Simulation summary

r2SCAN+rVV10 run on amorphous SiO2 with 4.1 OH per nm², etch step (*O)SiF3 + HF(g) + MeOH(g) → *OH + CH3OH(g) + SiF4(g) (HF breaking the last Si-O back bond, with MeOH as the proton's relay; once the site has reacted with 2 HF), at the Si that starts bonded to F at 1.56, F at 1.57, F at 1.57 and O at 1.60 Å, whose 1.60 Å bond breaks, 1.45 nm² cell (remark: one patch of a glass that a learned potential made; one site of one small amorphous model; the saddle covers only a later part of the step; the surface is metastable, as it has a lower form) finished: zero-point correction to the activation barrier (from the start of the path) = -0.07 eV, zero-point energy difference, transition state minus isolated reactants = 0.12 eV
r2SCAN+rVV10 run on Si(111) surface with each topmost Si atom bonded to one H atom, etch step (*Si)2SiI2 → the surface without it + SiI2(g) (SiI2 leaving; once the site has reacted with 1 HI), simulation cell of 1.15 nm² (remark: the saddle may be that of another motion) finished: ΔZPE for the barrier (transition state minus initial state) = -0.07 eV